Computed values

compound	symmetry	case	theory	remark	result
Hf3RuCo2	P-3m1, no. 164	-	TASK	-	magnetic moment 0.3 μB per atom
CoNi5	Amm2, no. 38	-	DFT (PBEsol)	-	volume per atom 10 Å3/atom
CdZn5	P-62m, no. 189	-	vdW-DF2	-	electronic density of states near the Fermi level (within about 0.2 eV) 0.316 states/eV per atom
In2ZnTe2	P2_1/m, no. 11	-	DFT (PBEsol)	-	volume per atom 28 Å3/atom
BaAuP	P-6m2, no. 187	+0.5% axial strain in the [0001] direction	r2SCAN meta-GGA	-	mean lateral strain ε_lat -0.102 %
MgTiF6	Fm-3m, no. 225	-	LDA+U	doubtful	directionally averaged hole effective mass (harmonic mean) 2.975 mₑ
Xe	P63/mmc	-	rVV10	-	median optical excitation energy 9.497 eV; ΔE vs. BCC -10.73 meV atom⁻¹
BeZn3Se4	P-43m, no. 215	+3% axial strain in the [001] direction	r2SCAN meta-GGA	-	CBM effective mass 0.16 mₑ